Simulation summary

crystal, space group, system, functional, remark, maximum zone-center phonon frequency (no LO-TO splitting) [1/cm]
laitakarite (Bi₄Se₃), -, -, MACE-MPA-0+D3(BJ) (machine-learned potential), without LO-TO splitting, 158
SrMg2H6, P-31m, -, DFT-r2SCAN, without LO-TO splitting, 1348
ZnGa₂HfN₄, I4̄2m, -, PET-OMat-S (machine-learned potential), without LO-TO splitting, 711
Ru₂CuAl, Fm3̄m, -, HISS, without LO-TO splitting, 335
ordered In₀.₇₅Al₀.₂₅P, Pmm2, -, DFT-PBEsol, without LO-TO splitting, 412
Hf2Ta3MoC6, P-3m1, -, SevenNet-l3i5 (machine-learned potential), without LO-TO splitting, 682
Sn3GeSi, R3m, -, GFN1-xTB (tight binding), without LO-TO splitting, 377
ZrSnPtS₆, Cm, constrained to the ZrSnPtSe₆ lattice, r2SCAN+D3(BJ), without LO-TO splitting, 330
K₂SCl₄, I4/mmm, -, WC, without LO-TO splitting, 267
hexagonal TaB₂, -, -, PET-MAD-S 1.6 (machine-learned potential), without LO-TO splitting, 831
ZrTi₂O₆, Cm, at p = 7.5 GPa, DFT-r2SCAN, without LO-TO splitting, 836
Ti₂TaMo₃, P3m1, -, MACE-MPA-0 (machine-learned potential), without LO-TO splitting, 308
L10 FePt, P4/mmm, -, MACE-MPA-0 (machine-learned potential), without LO-TO splitting, 198
Pb₂SnBr₆, R3̄m, at p = 2 GPa, r2SCAN+rVV10, without LO-TO splitting, 173
CdHgZn₂Se₄, Cm, -2% strain applied along the [100] axis, Stillinger-Weber (force field), without LO-TO splitting, 318
PtAg₃, Pm3̄m, -, DFT-r2SCAN, without LO-TO splitting, 177